Computed values

Crystal  Symmetry  experiment  Functional  Remark  Result
Cd4TeS3  P-43m  -  Stillinger-Weber (force field)  -  shear modulus (Hill average) 33.65 GPa; Young's modulus (Hill average) 84.06 GPa; energy of mixing from CdTe and CdS in the F-43m structure 33.92 meV/atom; Poisson's ratio (Hill average) 0.249; longitudinal speed of sound in a polycrystal 4.406 km/s; transverse speed of sound in a polycrystal 2.548 km/s
Al$_3$GaAs$_4$  #215  -  PBEsol  -  shear modulus (Hill average) 40.17 GPa; Young's modulus (Hill average) 101.5 GPa; elastic constant C11 108.1 GPa; elastic constant C12 53.38 GPa; elastic constant C44 51.99 GPa
FeCoNi  #107  FeCoNi (Fm-3m): shear modulus = 60 GPa (polycrystal), Young's modulus = 162 GPa (polycrystal)  PET-OMat-S (machine-learned potential)  -  shear modulus (Hill average) 56.85 GPa; Young's modulus (Hill average) 153.6 GPa; elastic constant C11 317.3 GPa; elastic constant C12 66.27 GPa; elastic constant C13 132.4 GPa; elastic constant C33 244.6 GPa
GaAlSb$_2$  #8  -  PET-OMat-S (machine-learned potential)  -  shear modulus (Hill average) 21.55 GPa; Young's modulus (Hill average) 56.04 GPa; Poisson's ratio (Hill average) 0.300; longitudinal speed of sound in a polycrystal 3.584 km/s; transverse speed of sound in a polycrystal 1.915 km/s; elastic Debye temperature 220.7 K
YLuN$_2$  #123  -  LDA  doubtful  shear modulus (Hill average) 144.7 GPa; Young's modulus (Hill average) 347.2 GPa; Poisson's ratio (Hill average) 0.200; longitudinal speed of sound in a polycrystal 6.520 km/s; transverse speed of sound in a polycrystal 3.992 km/s; elastic Debye temperature 553.1 K
In$_2$GaAl$_2$Sb$_5$  #160  -  PET-OMat-S (machine-learned potential)  -  shear modulus (Hill average) 22.52 GPa; Young's modulus (Hill average) 57.31 GPa; elastic constant C11 75.49 GPa; elastic constant C12 27.51 GPa; elastic constant C13 22.09 GPa; elastic constant C33 83.25 GPa
YGaInN3  Cc  -  PET-MAD-S 1.6+D3(BJ) (machine-learned potential)  -  shear modulus (Hill average) 53.12 GPa; Young's modulus (Hill average) 141.9 GPa; highest zone-centre vibration of the computed cell 669.4 cm⁻¹
PbSnSSe  #156  -  PET-OMAD-S (machine-learned potential)  -  shear modulus (Hill average) 19.54 GPa; Young's modulus (Hill average) 48.25 GPa; elastic constant C11 49.83 GPa; elastic constant C12 21.35 GPa; elastic constant C13 20.24 GPa; elastic constant C33 49.18 GPa
BaCaPb$_2$Ti$_4$O$_{12}$  #38  -  SevenNet-0 (machine-learned potential)  -  shear modulus (Hill average) 39.86 GPa; Young's modulus (Hill average) 98.31 GPa; highest zone-centre vibration of the computed cell 793.0 cm⁻¹; energy of mixing from BaPbTi2O6 and CaPbTi2O6 in the Pmm2 structure -2.002 meV/atom; Poisson's ratio (Hill average) 0.233; longitudinal speed of sound in a polycrystal 4.437 km/s
Pb3Sn2S4Se  R3m  -  PET-MAD-S 1.6 (machine-learned potential)  -  shear modulus (Hill average) 26.12 GPa; Young's modulus (Hill average) 67.45 GPa; elastic constant C11 87.43 GPa; elastic constant C12 31.78 GPa; elastic constant C13 42.79 GPa; elastic constant C33 74.92 GPa
Ru$_2$Co$_4$PtGe$_2$Si$_2$  #156  -  MACE-MPA-0 (machine-learned potential)  -  shear modulus (Hill average) 47.06 GPa; Young's modulus (Hill average) 130.5 GPa; elastic constant C11 285.9 GPa; elastic constant C12 189.8 GPa; elastic constant C13 134.9 GPa; elastic constant C33 251.8 GPa
Ir$_4$NiPd$_3$Ge$_3$Si$_5$  #6  -  PET-OMat-S (machine-learned potential)  -  shear modulus (Hill average) 68.51 GPa; Young's modulus (Hill average) 180.4 GPa; highest zone-centre vibration of the computed cell 396.5 cm⁻¹; energy of mixing from Ir4Ni4Ge3Si5 and Ir4Pd4Ge3Si5 in the Pm structure 8.262 meV/atom
Cd$_2$Zn$_3$S$_4$Se  #160  -  PET-OMat-S+D3(BJ) (machine-learned potential)  -  shear modulus (Hill average) 22.86 GPa; Young's modulus (Hill average) 61.31 GPa; elastic constant C11 94.41 GPa; elastic constant C12 49.87 GPa; elastic constant C13 43.25 GPa; elastic constant C33 118.9 GPa
zincblende SiGe  -  -  PET-OMat-S (machine-learned potential)  -  shear modulus (Hill average) 53.26 GPa; Young's modulus (Hill average) 128.4 GPa; energy of mixing from Si and Ge in the Fd-3m structure 25.66 meV/atom; Poisson's ratio (Hill average) 0.205; longitudinal speed of sound in a polycrystal 6.141 km/s; transverse speed of sound in a polycrystal 3.739 km/s
WMo$_2$Si$_6$  #21  -  PBE  doubtful  shear modulus (Hill average) 149.5 GPa; Young's modulus (Hill average) 362.9 GPa; Poisson's ratio (Hill average) 0.214
BiRuO3  R3c  -  SevenNet-0 (machine-learned potential)  doubtful: it relaxed to a cell whose proportions differ from the given one's by over 8%  shear modulus (Hill average) 26.55 GPa; Young's modulus (Hill average) 73.99 GPa; elastic constant C11 179.2 GPa; elastic constant C12 134.4 GPa; elastic constant C13 94.38 GPa; elastic constant C33 110.3 GPa